## orthorhombic WSeTe in Pmmn, As-for-Se substitution (AsSe), 1 of 8 replaced
SCAN+rVV10 results
remark: doubtful: it includes the strain energy of another functional's geometry
substitution energy E_sub: 1.4 eV

## rhombohedral indium gold cobalt antimonide (In2AuCoSb2) in R-3m, (11-20) facet, 4.4 Å slab
DFT-HSE06 results
computed energy band gap: 0.0 eV

## orthorhombic BiSbTe3 in Pmn21, sheet, 1 layer thick
vdW-DF-cx results
valence band maximum below the vacuum level: 5.1 eV

## monoclinic HAlTeO5 in C2/c
DFT-r2SCAN results
lattice parameter along the a axis: 7.571 Å
length of lattice vector b: 7.612 Å
c-axis lattice parameter: 7.350 Å
density: 4.249 g/cm³
average nearest-neighbour interatomic distance: 1.611 Å
∠(a, c) of the conventional cell: 119.6 deg

## orthorhombic intermetallic TiMn2Pt3 in Cmmm, (010) facet, 11.8 Å slab
DFT (LDA) results
remark: not the ground state
net magnetization: 1.2 μB per atom

## tetragonal nickel gallium silicide (Ni5Ga2Si) in I4/mmm
DFT-HSE06 results
DOS near E_F (about ±0.4 eV): 0.324 states/eV per atom

## orthorhombic intermetallic Ca6AgGa5 in Cmmm, (010) facet, 15.3 Å slab
DFT-PBEsol results
average nearest-neighbour interatomic distance: 3.050 Å
geometric slab thickness excluding atomic radii: 13.18 Å
minimum nearest-neighbour distance: 3.026 Å

## Sr3TaGa2O9 in P-3m1, Ge substituting for Ga, 1 in 4
r2SCAN+SOC results
substitution energy E_sub: -1.4 eV